Calculated properties

Calculations on ordered Cd0.25Zn0.75S0.75Se0.25 (Pm) (biaxially strained by +1.5% in the (001) plane) with Stillinger-Weber (force field) yield an E_strain of 3.945 meV atom⁻¹ and a mean in-plane stress σ_∥ (positive = tensile) of 1.919 GPa.
Calculations on potassium copper antimonide (K2CuSb) (Cmcm) (biaxially strained by -2% in the (001) plane) with PET-OMAD-S (machine-learned potential) yield a mean atomic volume of 30.7 Å³ per atom.
Calculations on ordered Ta0.8Nb0.2N (Amm2) (biaxially strained by -3% in the (001) plane) with PBEsol yield a longest Nb bond length in the first coordination shell of 2.219 Å and an out-of-plane strain ε_⊥ for the (001) orientation of 1.759 %.
With PBEsol, we obtain for the Mo-Nb-Ag-Al compound MoNbAg2Al4 (Pmm2) a mean atomic volume of 15.9 Å³ per atom.